Simulation summary

Sb2Te3 (R-3m, No. 166), neutral vacant Sb site (Vac_Sb), 35-atom host supercell, Te-rich regime; PBE+D3(BJ) (remark: doubtful); defect formation energy 1.05 eV
LiNaNb2O6 (R3, No. 146), neutral Li on the Nb site (Li_Nb) (site 2 of 2), 40-atom supercell, referenced to the pure elements; PET-OMat-S (machine-learned potential); defect formation energy 10.95 eV